Computed values

* NbWS$_4$ (#187), neutral W monovacancy ($\mathrm{V_{W}}$), pure-element reservoirs, 24-atom supercell: DFT (r2SCAN) (remark: doubtful: it includes the strain energy of another functional's geometry) formation energy E$_f$ 6.4 eV
* InGa$_6$AlN$_8$ (#6), neutral N monovacancy ($\mathrm{V_{N}}$) (site 8 of 8), pure-element reservoirs, 32-atom supercell: DFT (PBEsol) formation energy E$_f$ 4.0 eV
* ZrTiSe$_4$ (#10), neutral Se monovacancy ($\mathrm{V_{Se}}$) (next to 2 Ti and 1 Zr), (100) biaxial strain ε = +2.4%, 24-atom cell, relative to the pure elements: DFT-LDA (remark: doubtful: it includes the strain energy of another functional's geometry) formation energy E$_f$ 2.1 eV
* Ba$_3$P$_4$ (#9), neutral Ba monovacancy ($\mathrm{V_{Ba}}$) (site 2 of 2), 28-atom host supercell, P-rich regime: DFT (PBEsol) (remark: doubtful: it includes the strain energy of another functional's geometry) formation energy E$_f$ 1.9 eV
* LaIr$_3$ (#12), neutral C interstitial defect ($\mathrm{C_{i}}$), 36-atom host supercell, Ir-rich regime: DFT (PBEsol) formation energy E$_f$ 1.9 eV
* BaHg (Pm-3m), neutral Hg vacancy, 32-atom cell, Hg-rich: DFT (r2SCAN) formation energy E$_f$ 1.3 eV
* Mg2SSe (R3m), neutral S vacancy (site 2 of 2), 32-atom cell, from the pure elements: DFT (PBE) formation energy E$_f$ 4.4 eV
* SnSi$_{13}$ (#146), neutral Si monovacancy ($\mathrm{V_{Si}}$) (site 1 of 5), 42-atom host supercell, Si-rich regime: rVV10 (remark: doubtful: it includes the strain energy of another functional's geometry) formation energy E$_f$ 2.5 eV
* W$_3$Mo$_5$N$_8$ (#6), neutral Mo monovacancy ($\mathrm{V_{Mo}}$) (site 4 of 5), pure-element reservoirs, 32-atom supercell: DFT (r2SCAN) formation energy E$_f$ 0.6 eV
* TiB (Pnma), neutral B vacancy, 32-atom cell, Ti-rich: DFT (PBE) formation energy E$_f$ 1.6 eV
* Ti4PtNi3Si4 (Pm), neutral Ni vacancy (site 1 of 3), 24-atom cell, from the pure elements: r²SCAN+rVV10 (remark: doubtful: it includes the strain energy of another functional's geometry) formation energy E$_f$ 2.5 eV
* Ge$_{11}$Si (#156), neutral Cu interstitial defect ($\mathrm{Cu_{i}}$), 36-atom host supercell, Ge-rich regime: PET-OMat-S (machine-learned potential) formation energy E$_f$ 1.3 eV
* HfTa$_2$C$_3$ (#71), neutral Ta monovacancy ($\mathrm{V_{Ta}}$), pure-element reservoirs, 30-atom supercell: AM05 (remark: doubtful: it includes the strain energy of another functional's geometry) formation energy E$_f$ 5.7 eV
* atokite (Pd$_3$Sn), neutral antisite Sn on the Pd sublattice ($\mathrm{Sn_{Pd}}$), 32-atom host supercell, Pd-rich regime: PET-OMAD-S (machine-learned potential) formation energy E$_f$ 3.0 eV
* In$_2$GaAl$_3$N$_6$ (#8), neutral antisite Ga on the In sublattice ($\mathrm{Ga_{In}}$) (site 1 of 2), pure-element reservoirs, 36-atom supercell: MACE-MPA-0+D3(BJ) (machine-learned potential) formation energy E$_f$ -1.4 eV
* In$_4$SbP$_3$ (#215), neutral Sb monovacancy ($\mathrm{V_{Sb}}$), pure-element reservoirs, 32-atom supercell: DFT (PBEsol) formation energy E$_f$ 2.1 eV